DFT results

Calculations on Na3AsS4 (sodium thioarsenate) (I-43m, #217) with PBEsol yield a volume of 21.4 Å³/atom.

Calculations on ordered CsMg0.5Cd0.5AgS2 (C222, #21) with SevenNet-0+D3(BJ) (machine-learned potential) yield a volume of 27.0 Å³/atom.

With HSE06, we obtain for Al4GeSb2Se (I-42m, #121) a volume of 26.6 Å³/atom.

With r2SCAN, we obtain for SrCdS2O8 (R-3, #148) a volume of 12.5 Å³/atom.